DFT results

- θ-aluminum(III) oxide, complex of a vacant aluminum site and interstitial hydrogen, charge -1, spin 1/2, on the Al site with 4 O at a mean 1.77 Å, about Cs symmetry, nucleus: H with 1 O at 0.97 Å, part of the defect, 6.23 Å from the atom with the most spin: PBEsol on HSE06 geometries isotropic ¹H hyperfine coupling a -0.04 MHz, axial ¹H hyperfine coupling b (A∥ = a + 2b) 0.40 MHz, net spin on the atom (in its Voronoi cell) 0.000 electrons